compound	system	theory	remark	result
clean TiN(100) slab	C atom (bonded to O and 2 C) of intact adsorbed hexafluoroacetylacetone (enol), coverage 0.86 × 10¹⁴ cm⁻²	PBEsol ΔSCF on r2SCAN+rVV10 geometries	its lab check passed, but had no case like this; at best metastable, as a reacted form is lower	C 1s core-level binding energy relative to EF (calibrated against one experimental peak) 286.29 eV
non-crystalline SiO2 carrying 4.1 OH per nm² of surface	C atom (in a molecule with no bond to the surface; bonded to H and 2 N; C-N 1.32 to 1.36 Å) of intact adsorbed 1,2,4-triazole, coverage 0.69 × 10¹⁴ cm⁻²	PBEsol ΔSCF on r2SCAN+rVV10 geometries	its lab check passed, but had no case like this; one small patch, and a learned potential made the glass; the surface is metastable, as it has a lower form	carbon 1s ionisation energy referred to the adsorbate-free surface's vacuum level after calibration against a single measured line 292.32 eV
bare Co(0001)	C atom (in C2H5S; bonded to 2 H, C and S) of the adsorbed product of the step EtSH → SEt* + H* (EtSH dissociates at a bond to H), coverage 1.19 per nm²	RPBE ΔSCF on r2SCAN+rVV10 geometries	its lab check passed, but had no case like this; the product may have lower forms	C 1s core-level binding energy relative to EF (calibrated against one experimental peak) 284.80 eV
non-crystalline InGaZnO4 carrying 6.9 OH per nm² of surface	C atom (in C10H14InO4; bonded to 3 H and C; one of 4 alike) of the adsorbed product of the step O-H* + In(acac)3 → O-In(acac)2* + Hacac, coverage 0.86 × 10¹⁴ cm⁻²	PBEsol ΔSCF on r2SCAN+rVV10 geometries	its lab check passed, but had no case like this; one small patch, and a learned potential made the glass; the surface is metastable, as it has a lower form; the product may have lower forms	carbon 1s ionisation energy referred to the adsorbate-free surface's vacuum level after calibration against a single measured line 289.79 eV
Ir(111), with a quarter layer of O in fcc hollows (2×2)	C atom (in C9H15Pt; bonded to H, 2 C and Pt; one of 3 alike) of the adsorbed product of the step Pt(MeCp)Me3 → C9H15Pt* + H* (Pt(MeCp)Me3 dissociates at a C-H bond of the ring's methyl), coverage 0.98 per nm²	r2SCAN ΔSCF on r2SCAN+rVV10 geometries	its lab check passed, but had no case like this; the product may have lower forms	C 1s core-level binding energy relative to EF (calibrated against one experimental peak) 284.55 eV
clean α-Al2O3(0001) surface	C atom (in CH3; bonded to 3 H, and to Al of the surface) of reacted AlHMe2 (split into CH3Al (on O), H (on Al) and CH3 (on Al)), coverage 0.73 × 10¹⁴ cm⁻²	r2SCAN ΔSCF on r2SCAN+rVV10 geometries	its lab check passed, but had no case like this; other products may be lower	carbon 1s ionisation energy referred to the adsorbate-free surface's vacuum level after calibration against a single measured line 287.64 eV
gaseous pentaethoxotantalum (Ta(OEt)5)	C atom (bonded to 3 H and C; one of 5 alike), one molecule in free space	PBEsol ΔSCF on r2SCAN+rVV10 geometries	its lab check passed, but lacked some of these elements	vacuum-referenced C 1s core-level binding energy calibrated against one experimental peak 290.33 eV; EB(C 1s) − EB(C 1s of C bonded to 4 H in gas-phase CH4) -0.51 eV
bare Cu(111) surface	C atom (in CO; bonded to O, and to 3 Cu of the surface) of reacted Fe(CO)5 (split into C4FeO4 (on Cu) and CO (on Cu)), coverage 1.14 × 10¹⁴ cm⁻²	PBEsol ΔSCF on r2SCAN+rVV10 geometries	its lab check passed, but had no case like this; other products may be lower	C 1s core-level binding energy relative to EF (calibrated against one experimental peak) 285.80 eV
bare Ru(0001) surface	C atom (in C2H5N; bonded to 2 H and N, and to Ru of the surface) of the adsorbed product of the step NMe2* → MeN=CH2* + H* (earlier: NMe2 is adsorbed alone), coverage 0.99 × 10¹⁴ cm⁻²	r2SCAN ΔSCF on r2SCAN+rVV10 geometries	its lab check passed, but had no case like this; the product may have lower forms	C 1s core-level binding energy relative to EF (calibrated against one experimental peak) 283.79 eV
non-crystalline HfO2 carrying 6.7 OH per nm² of surface	C atom (bonded to 2 O and C) of intact adsorbed EtCOOH, coverage 0.84 × 10¹⁴ cm⁻²	r2SCAN ΔSCF on r2SCAN+rVV10 geometries	its lab check passed, but had no case like this; one small patch, and a learned potential made the glass; less sure, as electrons probably drifted into a level that the hole pulls down	carbon 1s ionisation energy referred to the adsorbate-free surface's vacuum level after calibration against a single measured line 293.77 eV
bare Mo(110)	C atom (bonded to H, 2 C and Mo, and to 2 Mo of the surface) of intact adsorbed Mo(C6H6)2, coverage 0.89 per nm²	r2SCAN ΔSCF on r2SCAN+rVV10 geometries	its lab check passed, but had no case like this; partly dissociated, with a bond stretched by over 18%; at best metastable, as a reacted form is lower	C 1s core-level binding energy relative to EF (calibrated against one experimental peak) 284.91 eV
Si(100)-(2×1), with one H on each dimer atom	C atom (in CH3; bonded to 3 H, and to Si of the surface) of reacted GaMe3 (split into C2H6Ga (on Si) and CH3 (on Si)), coverage 0.85 per nm²	r2SCAN ΔSCF on r2SCAN+rVV10 geometries	its lab check passed, but had no case like this; other products may be lower	carbon 1s ionisation energy referred to the adsorbate-free surface's vacuum level after calibration against a single measured line 289.09 eV
bare C54-TiSi2(001)	C atom (in C3H9Si; bonded to 3 H and Si, and to Ti of the surface) of reacted SiHMe3 (split into C3H9Si (on Si and Ti) and H (on Si and Ti)), coverage 0.64 per nm²	r2SCAN ΔSCF on r2SCAN+rVV10 geometries	its lab check passed, but had no case like this; the thin slab distorts; the surface is metastable, as it has a lower form; other products may be lower	C 1s core-level binding energy relative to EF (calibrated against one experimental peak) 284.62 eV
gaseous ethanol (EtOH)	C atom (bonded to 3 H and C), isolated molecule	RPBE ΔSCF on r2SCAN+rVV10 geometries	-	vacuum-referenced C 1s core-level binding energy calibrated against one experimental peak 290.71 eV; EB(C 1s) − EB(C 1s of C bonded to 4 H in gas-phase CH4) -0.13 eV
hydroxylated anatase TiO2(001) at a terminal OH coverage of 4.7 nm⁻²	C atom (in C3H9Si; bonded to 3 H and Si; one of 3 alike) of the adsorbed product of the step O-H* + SiMe3(NMe2) → O-SiMe3* + HNMe2, coverage 0.78 × 10¹⁴ cm⁻²	PBEsol ΔSCF on r2SCAN+rVV10 geometries	its lab check passed, but had no case like this; the real surface's full reconstruction is left out; the product may have lower forms	carbon 1s ionisation energy referred to the adsorbate-free surface's vacuum level after calibration against a single measured line 289.20 eV
OH-covered β-Ga2O3(010) (terminal hydroxyl density 5.8 nm⁻², bridging hydroxyl density 5.8 nm⁻²)	C atom (in C9H24HfN3; bonded to 3 H and C; one of 3 alike) of the adsorbed product of the step O-H* + Hf(NEtMe)4 → O-Hf(NEtMe)3* + HNEtMe, coverage 0.73 × 10¹⁴ cm⁻²	PBEsol ΔSCF on r2SCAN+rVV10 geometries	its lab check passed, but had no case like this; the product may have lower forms	carbon 1s ionisation energy referred to the adsorbate-free surface's vacuum level after calibration against a single measured line 289.30 eV
bare Rh(111) surface	C atom (in C2H5Zn; bonded to 3 H and C) of reacted ZnEt2 (split into C2H5Zn (on Rh) and C2H5 (on Rh)), coverage 1.01 × 10¹⁴ cm⁻²	RPBE ΔSCF on r2SCAN+rVV10 geometries	its lab check passed, but had no case like this; other products may be lower; the hole is probably overscreened in this small cell; a charge-transfer final state, so the main line may lie higher	C 1s core-level binding energy relative to EF (calibrated against one experimental peak) 284.39 eV
clean β-Si3N4(0001) slab	C atom (in CH3; bonded to 3 H, and to Si of the surface; one of 3 alike) of reacted AlMe3 (split into Al (on N) and 3 × CH3 (on Si)), coverage 0.67 × 10¹⁴ cm⁻²	r2SCAN ΔSCF on r2SCAN+rVV10 geometries	its lab check passed, but had no case like this; the surface is metastable, as it has a lower form; other products may be lower	carbon 1s ionisation energy referred to the adsorbate-free surface's vacuum level after calibration against a single measured line 289.43 eV
gaseous ethylmethylamine (HNEtMe)	C atom (bonded to 3 H and N), one molecule in free space	PBEsol ΔSCF on r2SCAN+rVV10 geometries	-	vacuum-referenced C 1s core-level binding energy calibrated against one experimental peak 291.32 eV; EB(C 1s) − EB(C 1s of C bonded to 4 H in gas-phase CH4) 0.48 eV
gaseous tris(acetylacetonato)gallium (Ga(acac)3)	C atom (bonded to 3 H and C; one of 6 alike), one molecule in free space	PBEsol ΔSCF on r2SCAN+rVV10 geometries	its lab check passed, but lacked some of these elements	vacuum-referenced C 1s core-level binding energy calibrated against one experimental peak 290.43 eV; EB(C 1s) − EB(C 1s of C bonded to 4 H in gas-phase CH4) -0.41 eV
clean RuAl(110) slab	C atom (in C4H9S; bonded to 3 H and C) of reacted BuSH (split into C4H9S (on Ru) and H (on Ru)), coverage 1.00 × 10¹⁴ cm⁻²	RPBE ΔSCF on r2SCAN+rVV10 geometries	its lab check passed, but had no case like this; other products may be lower	C 1s core-level binding energy relative to EF (calibrated against one experimental peak) 284.67 eV
bare W(110) surface	C atom (in C5H5; bonded to H and 2 C, and to W of the surface; C-C 1.47 to 1.48 Å, C-surface W 2.37 Å; one of 2 alike) of the adsorbed product of the step RuCp2 → Ru(C5H5)* + C5H5*, coverage 0.88 × 10¹⁴ cm⁻²	RPBE ΔSCF on r2SCAN+rVV10 geometries	its lab check passed, but had no case like this; the product may have lower forms	C 1s core-level binding energy relative to EF (calibrated against one experimental peak) 284.20 eV
gaseous fluorotrimethylsilane (SiMe3F)	C atom (bonded to 3 H and Si; one of 3 alike), isolated molecule	HSE06 ΔSCF on r2SCAN+rVV10 geometries	-	vacuum-referenced C 1s core-level binding energy calibrated against one experimental peak 290.16 eV; EB(C 1s) − EB(C 1s of C bonded to 4 H in gas-phase CH4) -0.68 eV